Simulation summary

compound & symmetry & system & method & remark & result \\
\hline
elementary step SiH$_{3}$N(CH$_{3}$)$_{2}$* → SiH$_{2}$N(CH$_{3}$)$_{2}$* + H* on NiSi(111) (Ni/Si termination, CH$_{2}$CHCH$_{2}$ precoverage 1.7 nm⁻²) & - & 1.16 nm² cell & harmonic transition-state theory on RPBE//rev-vdW-DF2 & an adsorbed state may be short-lived; may be too fast, as any rise to the separated fragments isn't counted; the reactant is unbound in this method, so this means little & decadic logarithm of the forward rate coefficient in s⁻¹ at 200 °C 12.9; decadic logarithm of the forward rate coefficient in s⁻¹ at 300 °C 13.0; decadic logarithm of the forward rate coefficient in s⁻¹ at 400 °C 13.1 \\
diamond cubic Si & Fd-3m & Pt on Si's site, net spin 0 μB at charge +2 and 1 μB at charge +1 & r2SCAN & one charge would lose its carrier to a band; from an extrapolated curve; such barriers missed their lab check, and real ones can be far lower & ΔE$_{b}$ for hole capture, q = +1 (classical, from potential energy curves along the configuration coordinate) 0.11 eV \\
dehydrated amorphous SiO$_{2}$ with strained, exposed Si sites and 1.4 free OH/nm² & - & S atom (in C2H5S; bonded to C, and to Si of the surface; accepting an H bond from O) of reacted EtSH (split into C2H5S (on Si) and H (on O)), coverage 0.69 per nm² & PBEsol ΔSCF on r²SCAN+rVV10 geometries & its lab check passed, but had no case like this; one small patch, and a learned potential made the glass; the surface is metastable, as it has a lower form; other products may be lower & S 2p3/2 binding energy (referenced to the vacuum level of the adsorbate-free surface, calibrated to one measured line) 168.32 eV \\
non-crystalline InGaZnO$_{4}$ & - & Zn atom (bonded to 4 O; 3.69 Å from the defect) at an O vacancy (charge +2; the missing O was bonded to 1 Ga and 2 Zn; nearest metals Zn at 1.9 Å, Ga at 2.1 Å, Zn at 2.6 Å, Zn at 2.8 Å and Zn at 3.3 Å) & r2SCAN & such values missed their lab check; a learned potential made the glass & nuclear quadrupole coupling constant C_Q of ⁶⁷Zn 36.5 MHz; EFG tensor asymmetry 0.42 \\
α-Al$_{2}$O$_{3}$(0001) slab with a fluorinated surface holding 15.3 F per nm² & - & reaction AlBr2* + F* + SiBr4(g) → AlBr3* + SiFBr3(g) at a top Al atom (originally bonded to 3 O and 3 F), 1.37 nm² cell & rev-vdW-DF2//r²SCAN+rVV10 & not checked against measurements; a state may be metastable & reaction energy of the ligand uptake step 0.34 eV \\
gas-phase reaction [Pb(OiPr)2]2 → 2 Pb(OiPr)2 & - & - & a collision-limit estimate on r²SCAN-D4//PBE0-D3(BJ) & not checked against measurements & upper-limit estimate of log10(k$_{∞}$ / s⁻¹) at T = 200 °C 2.1; upper-limit estimate of log10(k$_{∞}$ / s⁻¹) at T = 300 °C 5.5; upper-limit estimate of log10(k$_{∞}$ / s⁻¹) at T = 400 °C 7.8 \\
clean Ru(0001) & - & reaction Ru(EtCp)(NC4H4) → Ru(EtCp)* + NC4H4* (Ru(EtCp)(NC4H4) = (ethylcyclopentadienyl)(pyrrolyl)ruthenium) at a full inhibitor layer of (dimethylamino)trimethylsilane (bound by SiMe3(NMe2) → SiC5H14N* + ½ H2; 1.9 per nm²), 1.57 nm² cell & rev-vdW-DF2//r²SCAN+rVV10 & not checked against measurements; the inhibitors move aside, over an unknown barrier; the top may be a constrained point on the way into the layer & TS energy relative to separated reactants -0.24 eV; inhibitor-induced shift in transition-state energy (inhibited minus uninhibited surface, each at its best site) 2.93 eV \\
4H-SiC & P63mc & Cl on C's site, 4H polytype, charge 0, spin 1/2, on the hexagonal site of C, about Cs symmetry, nucleus: Si with 4 C at 1.88 to 1.91 Å and 1 Si at 2.64 Å, 2.64 Å from the atom with the most spin, mean of 2 alike & r²SCAN on HSE06 geometries & the isotropic part lacks core polarization & isotropic HFCC of ²⁹Si -19.2 MHz; silicon-29 dipolar hyperfine coupling constant (A∥ − A$_{iso}$)/2 -1.04 MHz \\
4H-SiC (P63mc) with Te on 6.25% of the Si sites (3.0×10²¹ cm⁻³) & - & periodic array of neutral dopants, site beside 4 C (quasi-cubic), at the undoped r2SCAN lattice, site symmetry m & r2SCAN & not checked against measurements & average first-shell distance around tellurium 2.113 Å; smallest interatomic separation between Te and its nearest neighbors (NN) 2.074 Å; largest distance from Te to a nearest neighbor 2.199 Å; Te off-centering distance 0.38 Å; mean NN distance d$_{NN}$ of the replaced atom (undoped host) 1.885 Å; mean Δa/a$_{0}$ (free cell) 1.154 % \\
gaseous MoO(NH2)2 & - & name: diamidooxomolybdenum & B2GP-PLYP-D3(BJ)//ωB97X-D3(BJ) & a ground state's spin is unsure & electronic energy difference (triplet minus singlet) 0.09 eV \\
Cu substitutional at the Mo site of freestanding single-layer 2H-MoS$_{2}$ & - & - & rev-vdW-DF2 & a lower bound, as the guest's own compounds aren't counted; not checked against measurements & formation energy in charge state 0, Mo-rich conditions, with Cu in equilibrium with fcc Cu 6.11 eV; formation energy in charge state 0, S-rich conditions, with Cu in equilibrium with fcc Cu 3.44 eV \\
dissociation of adsorbed Ti(NH$_{3}$)Br$_{4}$ into adsorbed Ti(NH$_{3}$)Br$_{3}$ and Br on the N/Ti-terminated TiN(100) surface & - & - & rev-vdW-DF2 & - & length of the breaking Ti-Br bond in the transition state 3.84 Å; magnitude of the imaginary frequency at the transition state in the rigid-slab approximation 40 1/cm; net atomic Bader charges summed over the adsorbate in the transition state -0.86 e; change in forward activation energy on including zero-point energy -0.01 eV \\
one Cu adatom on O/Mo(110) (θ_O = 0.5 ML, 2×1 order, O in threefold hollows) & - & - & transition-state theory on r²SCAN+rVV10 & this method missed its lab check on barriers & jump rate per path along the easiest diffusion direction at 25 °C 2.8e+06 s⁻¹; jump rate per path along the easiest diffusion direction at 100 °C 4.2e+07 s⁻¹; jump rate per path along the easiest diffusion direction at 250 °C 9.3e+08 s⁻¹; jump rate per path along the easiest diffusion direction at 400 °C 5.2e+09 s⁻¹ \\
Pca2_1 Hf$_{0.5}$Zr$_{0.5}$O$_{2}$ (111) slab in vacuum (8 cation layers) & - & polar axis c, Hf and Zr in alternate planes, with 4 H2O taken up on each face per 45 Å² cell & LDA on r²SCAN+rVV10 geometries & the same calculation in r2SCAN+rVV10 missed its lab check; includes the effect of the field from its faces' net charge & ΔE per adsorbed H$_{2}$O with respect to the clean film (negative when adsorption is favored) -1.552 eV \\
NbAs (niobium arsenide) & I4$_{1}$md & freestanding 1.18-nm-thick (001)-oriented thin film, 8 atomic layers, unlike faces with the top one Nb-terminated & RPBE on rescaled r²SCAN geometries & this method missed its lab check on elements' work functions & (Φ$_{top}$ + Φ$_{bottom}$)/2 4.26 eV \\
single Ru adatom on Al-substituted W(110) (Al in 1/4 of the top layer) & - & - & r²SCAN+rVV10 & the added element's arrangement is assumed & distance to the closest W atom at the energetically most favorable site 2.39 Å; vertical distance above the outermost atom of the clean surface, at the minimum-energy site 1.53 Å; q$_{Bader}$ at the most stable adsorption site -0.97 e; adatom local spin magnetic moment, magnitude, by Hirshfeld analysis at the energetically most favorable site 0.00 Bohr magnetons \\
interstitial O at the 180° domain wall on (010) in polar orthorhombic (Pca21) HfO2 & - & with the tetragonal pattern kept and the polar layers in register, charge -2, defect at (0, 0, 0.5) of the non-polar parent's cell, one defect per 53 Å² of wall, wall moving with oxygen staying in its cation tetrahedron & PBEsol on r²SCAN+rVV10 geometries & not checked against measurements; the defect partly reverses its neighbours; the defect changes its form as the wall passes; a layer can be half reversed, so the wall's places are only nominal; the extra O can hold its layer partly reversed; the wall slides freely from some places; uncorrected for its images' field, which can attract the wall & overall migration barrier of the domain wall past the defect in the easier direction 0.537 eV; highest overall energy barrier for domain-wall motion past the defect in the harder direction 0.539 eV \\
(benzene)(1,3-cyclohexadiene)ruthenium adsorbed on hydroxylated anatase TiO2(001), with 4.7 terminal OH per nm² & - & coverage 0.78 per nm², intact & r²SCAN+rVV10 & not checked against measurements; the real surface's reconstruction is left out & adsorption energy, negative when adsorption is favourable -0.86 eV \\
gaseous Pt(PF3)3 & - & name: tris(trifluorophosphine)platinum & PBE0-D3(BJ)//ωB97X-D3(BJ) & not checked against measurements & IP_vert 9.56 eV; first adiabatic ionization energy 8.33 eV; E(neutral) − E(anion) with both at the neutral equilibrium geometry 1.32 eV; adiabatic electron affinity (AEA) 1.75 eV; vertical electron detachment energy of the anion 2.11 eV \\
beta-silicon nitride & P6$_{3}$/m & V$_{N}$–C$_{Si}$ complex, charge +1, Cs symmetry, local vibrational mode: the 2nd highest of 2 & RPBE at r²SCAN's lattice & - & vibrational frequency in the harmonic approximation 1216 1/cm \\
In-Ga-Zn oxide (amorphous, 3:1:2 metal atomic ratio) & - & In atom (with a share of the trapped electrons; neighbours O at 2.10, 2.13 and 2.27 Å; nearest metal In at 2.98 Å; 2.0 Å from the defect) at an O vacancy holding one H (charge -1; as H on metal; the missing O was bonded to 4 In; nearest metals In at 1.9 Å, In at 2.0 Å, In at 2.3 Å, In at 2.3 Å and Ga at 3.5 Å) & HSE06 on r²SCAN geometries & such values missed their lab check, which had only other elements; a learned potential made the glass; metals trap two of the electrons, and in HSE06 such forms are almost never as stable as charge +1; the sign means little, as η is near 1 & ¹¹⁵In NQCC (C_Q) -280 MHz; EFG tensor asymmetry 0.95 \\
gaseous GaMe3(AsH3) & - & name: (arsine)trimethylgallium & r²SCAN-D4//ωB97X-D3(BJ) & not checked against measurements; the ion is at best metastable & vertical electron detachment energy of the anion 1.54 eV \\
Cl_N in the TiN(001)–m-ZrO$_{2}$(010)–TiN(001) capacitor stack with 5.5 surplus O per nm² & - & in the electrode's outer plane at interface 1, at a site bonded to 5 Ti, 9.2×10¹³ per cm² & LAK & one site in one model; includes a wider rearrangement of the stack; another form of the defect shifts it differently; only its sign was checked against measurements & shift in electron barrier height (positive if the EWF increases) -0.09 eV \\
the gas-phase reaction TiCp2Et2 → TiCp2HEt + C2H4 & - & - & ωB97M(2)//PBE0-D3(BJ) & not checked against measurements & H$_{TS}$ − H$_{reactants}$ at 298 K, single step 127.8 kJ/mol \\
fluorinated β-Ga2O3(010), with 2.9 terminal F and 8.7 bridging F per nm² & - & band of the Ga-F stretch of F bonded to Ga (4 modes per cell), 1.4 nm² cell & PBEsol & not checked against measurements & infrared intensity per cell for polarization perpendicular to the surface 120 km/mol \\
In-Ga-Zn oxide (amorphous, 2:1:1 metal atomic ratio) & - & O atom (bonded to 1 In, 1 Ga and 1 Zn; 2.92 Å from the defect) at an O vacancy holding one H (charge +1; as H on metal; the missing O was bonded to 4 In; nearest metals In at 2.0 Å, In at 2.3 Å, In at 2.5 Å, In at 2.7 Å and In at 3.6 Å) & r2SCAN & not checked against measurements; a learned potential made the glass; without the cell's charged background, about 0.2 eV higher per unit of positive charge; with the core hole its sign may differ & O 1s binding energy shift without final-state effects, relative to the O average in the defect-free film -0.09 eV; initial-state O 1s core-level binding energy shift relative to the same atom in the defect-free structure 0.15 eV \\
Si(001) surface with a 2×1 surface unit cell and H termination & - & reaction H* + H* → H2(g) (recombinative desorption) at the two atoms of one dimer (Si-H and Sn-H), 2.36 nm² cell & HSE06-D3(BJ)//r²SCAN+rVV10 with a ωB97M-V cluster correction & not checked against measurements; the surface rearranged as it relaxed & reaction energy to the separated products 1.62 eV; ΔE$_{r}$ to the adsorbed product state, prior to desorption 1.52 eV; desorption energy of the gaseous product 0.10 eV \\
Ir (iridium) & Fm$\bar{3}$m & freestanding 0.68-nm-thick (110)-oriented thin film, 5 atomic layers, with 9.5 N atoms/nm² adsorbed in an ordered layer on the top face, 300 K, current along [001] & r2SCAN & not checked against measurements; the adsorbed layer is unstable against desorbing as molecules; for the clean film: magnetic here, unlike the bulk, perhaps spuriously; for the clean film: functionals differ widely on its moments & ballistic conductance ratio G/G$_{clean}$ (same crystallographic direction) 0.722 \\
regular C-C bond with added F near the interface of SiO2 on the polar faces of 4H-SiC (model 4) & - & 1.1 Å into the 4H-SiC from interface 1, the Si face, (0001), of 4H-SiC against SiO2 & HISS & one site in one model; the passivant doesn't stay bonded at the defect; the defect moves or rebonds away from this site; not checked against measurements & binding energy E$_{b}$ referenced to an isolated F atom, positive for a bound state, with the defect charge unchanged at 0 1.90 eV \\
(01$\bar{1}$2) InF$_{3}$ surface & - & reaction InBr* + F* + HBr(g) → InBr2* + HF(g) at a top In atom (originally bonded to 6 F), 1.17 nm² cell & r²SCAN+rVV10 & not checked against measurements; a state may be metastable & reaction energy of the ligand uptake step -0.06 eV \\
dissociation of an isolated SiH$_{2}$I molecule into SiHI and H⁻ upon capture of a free electron & - & - & B2GP-PLYP-D3(BJ)//ωB97X-D3(BJ) & not checked against measurements & 0 K thermochemical limit for the reaction 1.99 eV \\
TaSi$_{2}$ (tantalum disilicide) & P6$_{2}$22 & F replacing Si at a stacking fault with (0001) fault plane, with a shift of 1/6[2-1-10] & r2SCAN & - & Q$_{Bader}$(F), site nearest the fault plane -0.80 e; shortest interatomic distance from F at the site adjacent to the fault plane (closest site) 2.18 Å; Bader charge of F far from the fault -0.80 e; d$_{NN}$(F) far from the fault 2.176 Å; ΔV$_{rel}$ at a site remote from the fault plane 2.3 Å^3 \\